First-principles data

HSE06 gives Cd2CoPtN (space group P4/mmm, no. 123) an elastic stiffness constant C33 of 458.1 GPa, an elastic stiffness constant C44 of 40.39 GPa, a polycrystalline Poisson's ratio ν (Hill average) of 0.376, a longitudinal acoustic velocity (polycrystalline average) of 4.059 km/s, a transverse wave speed c_T in a polycrystalline solid of 1.808 km/s and a Debye temperature derived from elastic moduli of 245.4 K.
HISS predicts that Kr (space group Im-3m, no. 229) (under 2 GPa pressure) has a computed E_g^dir of 9.468 eV. When Kr (solid, Fm-3m) at ambient pressure is measured, the band gap is 11.6 eV (single crystal).